Simulation summary

compound  system  method  remark  quadrupole coupling C_Q of ¹¹⁵In [MHz]  field-gradient asymmetry η
InGaZnO4 in the amorphous phase  In atom (with a share of the trapped electrons; neighbours O at 2.12, 2.23, 2.25, 2.29 and 2.40 Å; nearest metal Ga at 2.90 Å; 2.04 Å from the defect) at an O vacancy (charge 0; the missing O was bonded to 2 In, 1 Ga and 1 Zn; nearest metals Ga at 1.4 Å, In at 2.0 Å, Zn at 2.5 Å, In at 2.7 Å and Zn at 3.2 Å)  LAK on r2SCAN geometries  such values missed their lab check, which had only other elements; a learned potential made the glass  139  0.87